Ag₂GaSnSr in I4mm, point defect Ga_Ag×, calculated in a cell of 25 atoms by BEEF-vdW => density of states within about 0.4 eV of the Fermi level 0.395 states/eV per atom
S₂Se₂SnTi in P3m1, point defect P_Se (site 3 of 4), 1/16 substitution by r2SCAN+D3(BJ) (remark: doubtful: the moment doesn't fit the electron count, so bands are partly filled on this k-mesh) => net spin moment of the cell 0.779 μB, largest spin moment on one atom 0.202 μB
BaCa₃Pd₈ in P3m1, point defect Ca_Pd× (site 1 of 4), 36-atom supercell, elemental reference states by r2SCAN => formation energy 0.66 eV
C40 chromium disilicide, point defect Co_Si, 1/18 substitution by rev-vdW-DF2 (remark: doubtful: the moment doesn't fit the electron count, so bands are partly filled on this k-mesh) => net spin moment of the cell 2.858 μB, largest spin moment on one atom 0.772 μB
rhombohedral perovskite lanthanum gallate, point defect P_O, x_P = 16.7% by LDA+SOC (remark: doubtful: the moment doesn't fit the electron count, so bands are partly filled on this k-mesh) => net spin moment of the cell 0.848 μB, largest spin moment on one atom 0.257 μB, largest orbital moment on one atom, in size 0.001 μB
I₂Se₂Zr in C2/m, freestanding sheet, 1 layer thick by HSE06+D3 => electron affinity 4.19 eV
La8AsSe4S3 in R-3m by rMS-RPBEl => density of states within about 0.4 eV of the Fermi level 0.491 states/eV per atom
Zn2Ti3O8 in C2/m, Cd substituting for Zn, 1 in 4 by r2SCAN => calculated widest gap near the Fermi level 2.866 eV, calculated gap between filled and empty levels 2.866 eV
C₄SiTiW₂ in P3m1, point defect Ge_C (next to 4 W), 1/16 substitution by WC (remark: doubtful: it includes the strain energy of another functional's geometry) => substitution energy 1.86 eV
BiCsNa₂ in Pmmn by LDA => calculated gap between filled and empty levels 0.065 eV
Ag₆Pd₇ in R-3m by PBEsol => lowest optical phonon at the zone centre (negative if imaginary) 32.52 cm⁻¹
N₄NbTiZr₂(110) in P4mm, 11.1 Å thin film by r2SCAN => mean distance to the nearest neighbour 2.147 Å, distance between the film's outermost nuclei 9.207 Å, shortest distance between two atoms 2.034 Å
AlAu₁₂InPd₂ in Cmmm by PBEsol => formation energy -0.18 eV per atom
La2RuNi3 in R-3m, Ca substituting for La, 1 in 8 by r2SCAN+SOC => density of states within about 0.4 eV of the Fermi level 0.787 states/eV per atom
PtNiZn3 in C2/c, (110) surface, 8.2 Å film by vdW-DF3-opt2 (remark: doubtful: it includes the strain energy of another functional's geometry) => surface energy 1.56 J/m²
Chevrel phase CaMo₆S₈, point defect Cl_S (next to 1 Ca and 3 Mo), 1/16 substitution by PBEsol => substitution energy -0.15 eV